According to rSCAN, ZnBe2N2 (P-3m1) has an electron effective mass m* of 0.32 m0.

According to DFT-PBE, Al6N5P (Cm) (-3% biaxial strain in the (001) plane) has an electron effective mass m* of 0.28 m0.

According to r²SCAN+rVV10, orthorhombic CsPbBr3 (Pnma) (+2% uniaxial strain along [100], other dimensions held) has an electron effective mass m* of 0.71 m0.

At the DFT-r2SCAN level, 8H-silicon carbide (P63mc, no. 186) (uniaxial strain ε = -3% along [0001]) shows an electron effective mass m* of 0.38 m0. In the lab, unstrained SiC (α, P63mc) shows an electron mass of 0.6 m_e (averaged effective mass).

According to DFT-PBE, Sn2BiTaO6 (Pmm2, no. 25) has an electron effective mass m* of 0.63 m0.

At the DFT (LDA) level, B3PSb2 (P3m1, no. 156) (under biaxial strain of -1% in the (0001) plane) shows an electron effective mass m* of 0.32 m0.

At the BLYP level, high-temperature tetragonal niobium oxyphosphate shows an electron effective mass m* of 1.79 m0.

According to DFT-PBE, ordered Mg0.2Hg0.2Zn0.6S (R3m, no. 160) has an electron effective mass m* of 0.15 m0.

According to revTPSS, SrPbAsI (Pmm2) (remark: doubtful: the gap is so narrow that the bands may be inverted) has an electron effective mass m* of 0.77 m0.

According to r²SCAN+D4, ordered AlP0.75As0.25 (R3m, no. 160) has an electron effective mass m* of 0.33 m0.

According to rVV10, CdSnO2 (Cmc21, no. 36) (remark: doubtful: the gap is so narrow that the bands may be inverted) has an electron effective mass m* of 0.25 m0.

According to DFT-r2SCAN, GeScSb3Te7 (P3m1) has an electron effective mass m* of 0.20 m0.